DFT results

Compound	Symmetry	System	Functional	Result	experiment
MoB₄	R3̄m	(101̄4) slab	r2SCAN+rVV10	surface energy σ 3.17 J/m^2	-
ordered Ta₀.₇₅Nb₀.₂₅	Pm3̄n	(2 1 1) slab	DFT (r2SCAN)	electron work function 4.02 eV	-
α-WSnO₄	-	temperature: 900, bands: hse06, carriers: electrons, doping: 19	phonons at Γ and the response to a field (r2SCAN)	effective polar phonon energy 54 meV	-
YSbO3	R-3	-	hybrid DFT (HSE06)	computed band-gap energy 4.38 eV	-
SnHfRb₂Cs₆O₈	P2₁	-	DFT (r2SCAN)	ΔHf -1.93 eV atom⁻¹	-
Ni₂B	Fm3̄m	(3 3 1) slab, without spin polarization	DFT (r2SCAN)	electron work function 4.76 eV	-
HgS	C2/c	-	hybrid DFT (HSE06)	computed minimum direct band gap 2.56 eV	HgS (cinnabar (alpha), P3121): band gap 2.1 eV (direct)
BiInO2	Cmcm	-	r2SCAN+rVV10	ΔHf -1.27 eV atom⁻¹	-
AlPtSc	Cmcm	-	DFT (r2SCAN)	bulk resistivity at room temperature 28.2 micro-ohm cm	-
ScSbO₄	Cmmm	temperature: 300	DFT (r2SCAN)	κL,c(300 K) from DFT (r2SCAN) + phonon BTE 52.30 W/mK; r2SCAN lattice thermal conductivity to linear CTE ratio κL/α at 300 K 8.41 MW/m	-
FeCs₂O₄	Pnma	-	r2SCAN+U	bulk modulus B 26 GPa	-
ScMoBC	Cmcm	-	isotropic Eliashberg theory in r2SCAN	r2SCAN-based critical temperature within the isotropic Migdal–Eliashberg formalism 0.0 K	-
Hf₄NH₅	R3m	-	DFT (r2SCAN)	product of bulk resistivity and electron mean free path 20.0 10⁻¹⁶ Ω m²; best-axis resistivity scaling figure of merit ρ0 × λ 18.6 10⁻¹⁶ Ω m²; (ρλ)_max (worst axis) 20.8 10⁻¹⁶ Ω m²; spin polarization of the current (negative for minority spin) 0.00 %	-
CuTlSe₄	P2₁/c	-	DD-r2SCANH with spin-orbit coupling	computed band-gap energy 1.13 eV	-
MgSi2P2Cl2	R-3m	(0001) surface	r2SCAN+rVV10	ionisation energy 5.31 eV	-
SnGeSeS	Pmn21	-	rev-vdW-DF2	average volume per atom 24.0 Å³ per atom	-
Ga₄Ca₃C₆	P6/mmm	-	DFT (r2SCAN)	ΔHf -0.36 eV atom⁻¹	-
Ga₂₄La₆Sb₂₉	P3̄m1	-	DFT (r2SCAN)	average volume per atom 30.0 Å³ per atom	-
Te₄S	P3₂21	temperature: 300, bands: hse06, carriers: electrons, doping: 19	AMSET without the carriers' screening of phonons (r2SCAN's bands fitted to HSE06's, with spin-orbit coupling)	AMSET-predicted Seebeck coefficient α at 300 K for 10¹⁹ cm⁻³ electron doping -244 uV/K; peak n-type thermoelectric power factor S²σ at 300 K from AMSET 18.6 μW/(cm K²); maximum n-type power factor along the best axis at 300 K (AMSET) 19.2 μW/(cm K²); ratio of the maximum n-type power factor along the best axis to the worst-axis power factor at the same carrier concentration (AMSET, 300 K) 1.1; peak n-type ZT at 300 K with an assumed lattice thermal conductivity 0.42	-
Sr3MoO6	P21/c	temperature: 300	DFT (r2SCAN)	κL,c(300 K) from DFT (r2SCAN) + phonon BTE 1.33 W/mK	-
HfY₂C₂	P3̄m1	-	r2SCAN+D4	average volume per atom 18.2 Å³ per atom	-
Sn₄As₂Te	R3̄m	-	DFT (r2SCAN)	average volume per atom 27.4 Å³ per atom	-
ZrHf₂O₆	Imma	-	DFT (r2SCAN)	bulk modulus B 191 GPa	-
TaTiO₄	I4₁md	-	r2SCAN+U	average volume per atom 11.4 Å³ per atom	-